First-principles data

## Nb₂Se₅ [I4/mmm]
SevenNet-l3i5 (machine-learned potential) results
lowest optical phonon at the zone centre (negative if imaginary): -61.06 cm⁻¹

## InGaAlP₃ [P3m1], -1.5% uniaxial strain along [1-100]
DFT (PBE) results
lowest optical phonon at the zone centre (negative if imaginary): 59.25 cm⁻¹

## GeSi2S6 [C222]
DFT (PBEsol) results
lowest optical phonon at the zone centre (negative if imaginary): -57.92 cm⁻¹

## AuMnSi [F-43m]
SevenNet-l3i5 (machine-learned potential) results
lowest optical phonon at the zone centre (negative if imaginary): 85.45 cm⁻¹

## TiPt3Al2 [P-3m1]
EAM (force field) results
lowest optical phonon at the zone centre (negative if imaginary): 51.60 cm⁻¹

## AlB2-type VB₂ [P6/mmm], -3% biaxial strain in the (0001) plane
DFT (PBE) results
lowest optical phonon at the zone centre (negative if imaginary): 490.3 cm⁻¹

## La2Au2GeIn [P3m1]
PET-MAD-S 1.6 (machine-learned potential) results
lowest optical phonon at the zone centre (negative if imaginary): 48.69 cm⁻¹

## CuZnS₂ [P3m1], +1% biaxial strain in the (0001) plane
DFT (PBEsol) results
lowest optical phonon at the zone centre (negative if imaginary): 69.76 cm⁻¹

## wurtzite BP [P6₃mc], +1% biaxial strain in the (0001) plane
GFN1-xTB (tight binding) results
lowest optical phonon at the zone centre (negative if imaginary): 191.4 cm⁻¹

## InAlPAs [Pmm2]
DFT (PBEsol) results
lowest optical phonon at the zone centre (negative if imaginary): 76.13 cm⁻¹

## CuAu-ordered GaInSb2 [P-4m2]
PET-OMAD-S (machine-learned potential) results
lowest optical phonon at the zone centre (negative if imaginary): 44.71 cm⁻¹

## Mg₂ZnO₃ [Pmmm], at 1.5 GPa
DFT (PBEsol) results
lowest optical phonon at the zone centre (negative if imaginary): 124.7 cm⁻¹
mean electronic relative permittivity: 3.818
long-wavelength refractive index (mean over directions): 1.954

## CaZrPt₆B [P4mm]
PET-OMat-S (machine-learned potential) results
lowest optical phonon at the zone centre (negative if imaginary): 56.81 cm⁻¹

## ordered Si₀.₅Ge₀.₅ [Pm]
GFN1-xTB (tight binding) results
lowest optical phonon at the zone centre (negative if imaginary): 56.19 cm⁻¹

## 1T-TiSe₂
rev-vdW-DF2 results
lowest optical phonon at the zone centre (negative if imaginary): 138.5 cm⁻¹

## ordered Hf₀.₂₅Zr₀.₇₅O₂ [P-42m], +2% biaxial strain in the (001) plane, other dimensions held
DFT (PBEsol) results
lowest optical phonon at the zone centre (negative if imaginary): 38.97 cm⁻¹
mean electronic relative permittivity: 5.498
long-wavelength refractive index (mean over directions): 2.345
birefringence (extraordinary less ordinary index): -0.169

## LaNbO4 [P-4m2], on the lattice of YNbO4
SevenNet-0 (machine-learned potential) results
remark: doubtful
lowest optical phonon at the zone centre (negative if imaginary): -75.35 cm⁻¹

## FeSi-type OsSi [P2₁3], +2% biaxial strain in the (111) plane, other dimensions held
DFT (PBEsol) results
lowest optical phonon at the zone centre (negative if imaginary): 123.1 cm⁻¹

## TiSnS₄ [P-3m1], +2.4% biaxial strain in the (0001) plane
PBE+D3(BJ) results
lowest optical phonon at the zone centre (negative if imaginary): 27.46 cm⁻¹

## Co2PtNi2 [R-3m]
EAM (force field) results
lowest optical phonon at the zone centre (negative if imaginary): 57.93 cm⁻¹

## CdHgZnTe₃ [Imm2]
PET-OMAD-S (machine-learned potential) results
lowest optical phonon at the zone centre (negative if imaginary): 24.69 cm⁻¹

## Pb₃Zr₂O₇ [I4/mmm]
DFT (PBE) results
lowest optical phonon at the zone centre (negative if imaginary): -106.9 cm⁻¹

## ZrGeO4 [Cmmm], at 3 GPa
DFT (PBEsol) results
lowest optical phonon at the zone centre (negative if imaginary): 110.8 cm⁻¹
mean electronic relative permittivity: 4.898

## ThOs₂B₂ [Fddd], +1% biaxial strain in the (010) plane
SevenNet-l3i5 (machine-learned potential) results
lowest optical phonon at the zone centre (negative if imaginary): 49.38 cm⁻¹

## ordered W₀.₂₅Mo₀.₇₅Se₂ [P-6m2], +3% shear strain between [0001] and [11-20]
r2SCAN+D3(BJ) results
lowest optical phonon at the zone centre (negative if imaginary): 13.43 cm⁻¹
mean electronic relative permittivity: 12.71
long-wavelength refractive index (mean over directions): 3.565

## trigonal Te, -2.25% biaxial strain in the (0001) plane, other dimensions held
PET-OMat-S+D3(BJ) (machine-learned potential) results
lowest optical phonon at the zone centre (negative if imaginary): 82.10 cm⁻¹

## NiSe [P6₃mc]
DFT (PBE) results
lowest optical phonon at the zone centre (negative if imaginary): 54.29 cm⁻¹

## Sc₂YN₃ [I4/mmm], on the lattice of Sc2InN3
PET-MAD-S 1.6 (machine-learned potential) results
lowest optical phonon at the zone centre (negative if imaginary): 184.1 cm⁻¹

## matlockite (PbFCl) [P4/nmm], -3% biaxial strain in the (100) plane
DFT (PBEsol) results
lowest optical phonon at the zone centre (negative if imaginary): 45.51 cm⁻¹
mean electronic relative permittivity: 4.883
long-wavelength refractive index (mean over directions): 2.210
expt.: unstrained PbFCl (P4/nmm): refractive index = 2.15 (single crystal, at 420 nm)

## CdZnSeTe [P3m1]
PET-OMat-S (machine-learned potential) results
lowest optical phonon at the zone centre (negative if imaginary): 37.76 cm⁻¹

## beta-Ge₃N₄ [P6₃/m], -1.2% biaxial strain in the (0001) plane
DFT (PBEsol) results
lowest optical phonon at the zone centre (negative if imaginary): 104.8 cm⁻¹
mean electronic relative permittivity: 5.125

## Hf₂GeO₆ [P-3m1]
SevenNet-0 (machine-learned potential) results
lowest optical phonon at the zone centre (negative if imaginary): -138.2 cm⁻¹